Simulation summary

VCrB$_{2}$ (Amm2, No. 38) / HSE06 / DOS near E$_{F}$ (about ±0.4 eV) 0.359 states/eV per atom
SrPdAg$_{4}$ (P$\bar{6}$m2, No. 187), neutral interstitial oxygen (O$_{\mathrm{i}}$), cell size N$_{atoms}$ = 36 / SOGGA (remark: doubtful) / DOS near E$_{F}$ (about ±0.4 eV) 0.267 states/eV per atom
BaSrPt$_{2}$Al$_{12}$ (I4/mmm, No. 139) / SCAN / DOS near E$_{F}$ (about ±0.4 eV) 0.265 states/eV per atom
HfCo$_{2}$B$_{2}$ (I4/mmm, No. 139) / HSE06 / DOS near E$_{F}$ (about ±0.4 eV) 0.242 states/eV per atom
Nb5V3C3N5 (P3m1) / LAK / DOS near E$_{F}$ (about ±0.4 eV) 0.516 states/eV per atom
Y$_{2}$Al (Pnma, No. 62) / r2SCAN / DOS near E$_{F}$ (about ±0.4 eV) 0.848 states/eV per atom
ScCu$_{5}$Ga$_{7}$ (C2, No. 5), neutral interstitial carbon (C$_{\mathrm{i}}$), cell size N$_{atoms}$ = 26 / LDA / DOS near E$_{F}$ (about ±0.4 eV) 0.273 states/eV per atom
PdCoO$_{2}$ delafossite / rMS-RPBEl / DOS near E$_{F}$ (about ±0.4 eV) 0.173 states/eV per atom